Computed values

Within LDA+U, the point defect Ar_i^{0} in Na3PuO4 [Fmmm, orthorhombic] (32-atom cell) is found to have a net spin magnetization integrated over the cell of 12 μ_B and a maximum site-projected spin moment of 2.956 μ_B. SnPb$_{3}$SeTe$_{3}$ [R3m] was studied in hybrid DFT (HSE06) (remark: doubtful: the cell may not be fully relaxed), where its theoretical widest DOS gap near the Fermi level E$_{F}$ equals 0.836 eV and its theoretical electronic gap between occupied and empty levels equals 0.836 eV.